Simulation summary

compound & case & method & remark & result \\
\hline
trimethyl(pyrrolidino)silane adsorbed on bare Cu(111) & non-dissociative adsorption, θ = 0.67 nm⁻² & r2SCAN+rVV10 & - & deformation energy of the substrate 0.16 eV; distortion energy of the adsorbate, E$_{dist}$,ads 0.24 eV; interaction energy between the deformed adsorbate and the deformed surface -1.46 eV; E$_{ads}$,nl (nonlocal dispersion part of the adsorption energy) -0.71 eV \\
adsorbed MoF$_{6}$ on a bare monoclinic HfO$_{2}$ (-111) surface & non-dissociative adsorption, θ = 0.76 nm⁻² & r2SCAN+rVV10 & at best metastable, as a reacted form is lower in r2SCAN+rVV10 & deformation energy of the substrate 1.46 eV; distortion energy of the adsorbate, E$_{dist}$,ads 3.23 eV; interaction energy between the deformed adsorbate and the deformed surface -7.50 eV; E$_{ads}$,nl (nonlocal dispersion part of the adsorption energy) -0.49 eV \\
TeEt2 adsorbed on α-cristobalite SiO2(101) with 4.9 single silanols per nm² & non-dissociative adsorption, θ = 0.61 nm⁻² & r2SCAN+rVV10 & - & deformation energy of the substrate 0.11 eV; distortion energy of the adsorbate, E$_{dist}$,ads 0.03 eV; interaction energy between the deformed adsorbate and the deformed surface -0.87 eV; E$_{ads}$,nl (nonlocal dispersion part of the adsorption energy) -0.33 eV \\
SiMe3(NEt2) adsorbed on bare RuO2(110) & non-dissociative adsorption, θ = 0.85 nm⁻² & r2SCAN+rVV10 & the slab's magnetism is unchecked; the slab's magnetism is probably much exaggerated; at best metastable, as a reacted form is lower in r2SCAN+rVV10 & deformation energy of the substrate 0.09 eV; distortion energy of the adsorbate, E$_{dist}$,ads 0.37 eV; interaction energy between the deformed adsorbate and the deformed surface -2.07 eV; E$_{ads}$,nl (nonlocal dispersion part of the adsorption energy) -0.74 eV \\
SiH2(NHtBu)2 adsorbed on TiN(111), with a full layer of O in the places of the next N & non-dissociative adsorption, θ = 0.68 nm⁻² & r2SCAN+rVV10 & an idealized termination; at best metastable, as a reacted form is lower in r2SCAN+rVV10; a bond of the surface opens & deformation energy of the substrate 1.50 eV; distortion energy of the adsorbate, E$_{dist}$,ads 0.46 eV; interaction energy between the deformed adsorbate and the deformed surface -3.47 eV; E$_{ads}$,nl (nonlocal dispersion part of the adsorption energy) -0.61 eV \\
atomic N adsorbed on fluorinated rutile TiO2(110), with 5.2 terminal F and 5.2 bridging F per nm² & coverage 0.87 per nm² & r2SCAN+rVV10 & the surface is metastable, as it has a lower form & deformation energy of the substrate 1.27 eV; interaction energy between the deformed adsorbate and the deformed surface -1.60 eV; E$_{ads}$,nl (nonlocal dispersion part of the adsorption energy) -0.13 eV; adsorption-induced change in zero-point energy 0.10 eV; highest harmonic vibrational frequency of the adsorbate 960 cm^-1 \\
SiH3(NEt2) adsorbed on bare Ge(100), with buckled dimers (p(2×2)) & non-dissociative adsorption, θ = 0.78 nm⁻² & r2SCAN+rVV10 & - & deformation energy of the substrate 0.26 eV; distortion energy of the adsorbate, E$_{dist}$,ads 0.35 eV; interaction energy between the deformed adsorbate and the deformed surface -2.02 eV; E$_{ads}$,nl (nonlocal dispersion part of the adsorption energy) -0.49 eV \\
SiH4 adsorbed on amorphous Si2N2O with 1.7 NH2, 3.4 OH and 3.4 NH per nm² & coverage 0.85 per nm², intact & r2SCAN+rVV10 & one small patch, and a learned potential made the glass; the surface is metastable, as it has a lower form & deformation energy of the substrate 0.00 eV; distortion energy of the adsorbate, E$_{dist}$,ads 0.00 eV; interaction energy between the deformed adsorbate and the deformed surface -0.30 eV; E$_{ads}$,nl (nonlocal dispersion part of the adsorption energy) -0.17 eV; adsorption-induced change in zero-point energy 0.05 eV; highest harmonic vibrational frequency of the adsorbate 2258 cm^-1 \\
Hf(MeCp)2Me(OMe) adsorbed on bare Ru(0001) & non-dissociative adsorption, θ = 0.63 nm⁻² & r2SCAN+rVV10 & partly dissociated, with a bond stretched by over 18%; at best metastable, as a reacted form is lower in r2SCAN+rVV10 & deformation energy of the substrate 0.16 eV; distortion energy of the adsorbate, E$_{dist}$,ads 1.74 eV; interaction energy between the deformed adsorbate and the deformed surface -4.12 eV; E$_{ads}$,nl (nonlocal dispersion part of the adsorption energy) -1.13 eV \\
Ta(NMe2)5 adsorbed on bare AlN(10-10) & coverage 0.59 per nm², intact & r2SCAN+rVV10 & partly dissociated, with a bond stretched by over 18%; at best metastable, as a reacted form is lower in r2SCAN+rVV10 & deformation energy of the substrate 1.10 eV; distortion energy of the adsorbate, E$_{dist}$,ads 5.38 eV; interaction energy between the deformed adsorbate and the deformed surface -9.70 eV; E$_{ads}$,nl (nonlocal dispersion part of the adsorption energy) -1.15 eV \\
(3-aminopropyl)triethoxysilane adsorbed on Si(100)-(2×1), with one OH and one H on each dimer, and every OH on the same side of the row & coverage 0.42 per nm², intact & r2SCAN+rVV10 & - & deformation energy of the substrate 0.36 eV; distortion energy of the adsorbate, E$_{dist}$,ads 0.23 eV; interaction energy between the deformed adsorbate and the deformed surface -1.99 eV; E$_{ads}$,nl (nonlocal dispersion part of the adsorption energy) -0.55 eV \\
TiCl$_{4}$ adsorbed on bare W-terminated WC(0001) & non-dissociative adsorption, θ = 1.14 nm⁻² & r2SCAN+rVV10 & at best metastable, as a reacted form is lower in r2SCAN+rVV10 & deformation energy of the substrate 0.70 eV; distortion energy of the adsorbate, E$_{dist}$,ads 3.63 eV; interaction energy between the deformed adsorbate and the deformed surface -6.87 eV; E$_{ads}$,nl (nonlocal dispersion part of the adsorption energy) -0.80 eV; adsorption-induced change in zero-point energy 0.00 eV; highest harmonic vibrational frequency of the adsorbate 340 cm^-1 \\
AlMe2Cl adsorbed on hydroxylated wurtzite ZnO(10-10), with 3.0 terminal OH, 3.0 bridging OH and 3.0 H2O per nm² & non-dissociative adsorption, θ = 0.75 nm⁻² & r2SCAN+rVV10 & a bond of the surface opens & deformation energy of the substrate 0.84 eV; distortion energy of the adsorbate, E$_{dist}$,ads 0.56 eV; interaction energy between the deformed adsorbate and the deformed surface -3.48 eV; E$_{ads}$,nl (nonlocal dispersion part of the adsorption energy) -0.35 eV \\
O$_{3}$ on fluorinated m-ZrO$_{2}$(-111), surface F density 18.0 × 10¹⁴ cm⁻² & non-dissociative adsorption, θ = 0.75 nm⁻² & r2SCAN+rVV10 & the surface is metastable, as it has a lower form & deformation energy of the substrate 0.14 eV; distortion energy of the adsorbate, E$_{dist}$,ads 0.01 eV; interaction energy between the deformed adsorbate and the deformed surface -0.67 eV; E$_{ads}$,nl (nonlocal dispersion part of the adsorption energy) -0.22 eV; adsorption-induced change in zero-point energy 0.05 eV; highest harmonic vibrational frequency of the adsorbate 1264 cm^-1 \\
TiBr$_{4}$/CoSi$_{2}$(111), clean surface, Si-Co-Si trilayer termination & non-dissociative adsorption, θ = 0.91 nm⁻² & r2SCAN+rVV10 & partly dissociated, with a bond stretched by over 18%; at best metastable, as a reacted form is lower in r2SCAN+rVV10 & deformation energy of the substrate 0.48 eV; distortion energy of the adsorbate, E$_{dist}$,ads 3.19 eV; interaction energy between the deformed adsorbate and the deformed surface -5.11 eV; E$_{ads}$,nl (nonlocal dispersion part of the adsorption energy) -0.70 eV; adsorption-induced change in zero-point energy -0.01 eV; highest harmonic vibrational frequency of the adsorbate 369 cm^-1 \\
SiPh(OMe)3 adsorbed on amorphous Al2O3 with 7.2 OH per nm² & non-dissociative adsorption, θ = 0.45 nm⁻² & r2SCAN+rVV10 & one small patch, and a learned potential made the glass; the surface is metastable, as it has a lower form & deformation energy of the substrate 0.62 eV; distortion energy of the adsorbate, E$_{dist}$,ads 0.28 eV; interaction energy between the deformed adsorbate and the deformed surface -2.57 eV; E$_{ads}$,nl (nonlocal dispersion part of the adsorption energy) -0.71 eV \\